First-principles data

We ran HSE06 on C14H15NO2S (space group P-1) and found that its calculated E_gap is 4.15 eV.

When TlHgI (space group No. 129) is calculated with HSE06, the calculated E_gap is 0.46 eV.

When VNi₅Cu₂ (space group No. 139) is calculated with r2SCAN, the calculated E_gap is 0.00 eV.

When Cs₅N₂I₄ (space group No. 10) is calculated with HSE06, the calculated E_gap is 1.66 eV.

When Sc₂MoCr (space group No. 99) is calculated with r2SCAN, the calculated E_gap is 0.00 eV.

When Ra₄PbO₅ (space group No. 79) is calculated with HSE06, the calculated E_gap is 3.49 eV.

When zinc chloroborate (Zn₃B₇O₁₃Cl) (space group No. 161) is calculated with HSE06, the calculated E_gap is 6.74 eV.

We ran HSE06 on Cs₂(HF)(HF₂)Cl (space group No. 42) and found that its calculated E_gap is 7.07 eV.

We ran HSE06 on UNpSbN₂ (space group No. 107) and found that its calculated E_gap is 0.00 eV.

When Y5CoTe2 (space group Pnma) is calculated with r2SCAN+rVV10, the calculated E_gap is 0.00 eV.

We ran r2SCAN+rVV10 on SrLaAgS₃ (space group No. 62) and found that its calculated E_gap is 1.92 eV.

When Sc₂Cu₃ (space group No. 64) is calculated with r2SCAN, the calculated E_gap is 0.00 eV.

When C₁₄H₁₅BrN₂O₂ (space group No. 5) is calculated with HSE06, the calculated E_gap is 3.87 eV.

We ran r2SCAN on Pd₂RhSb (space group No. 123) and found that its calculated E_gap is 0.00 eV.

When C11H15N3O4S (space group P-1) is calculated with HSE06, the calculated E_gap is 3.31 eV.

When CrV₃Se₆ (space group No. 146) is calculated with HSE06, the calculated E_gap is 0.14 eV.

When Hf2Zr3TiN6 (space group C2/m) is calculated with HSE06, the calculated E_gap is 0.00 eV.

We ran HSE06 on C₁₄H₁₃Cl₂NO₂S (space group No. 2) and found that its calculated E_gap is 4.48 eV.

We ran r2SCAN on Pd8Pt2Al (space group C2/m) and found that its calculated E_gap is 0.00 eV.

When MnSnS₂ (space group No. 166) is calculated with HSE06, the calculated E_gap is 0.00 eV.

When GdSI (space group No. 59) is calculated with r2SCAN+rVV10, the calculated E_gap is 2.71 eV.

We ran HSE06 on C₈H₁₀CdK₂N₂ (space group No. 15) and found that its calculated E_gap is 6.16 eV.

When Bi₂CuScSe₅ (space group No. 36) is calculated with HSE06, the calculated E_gap is 1.23 eV.

When Cs₂Mg₃MoF₁₂ (space group No. 12) is calculated with HSE06, the calculated E_gap is 2.36 eV.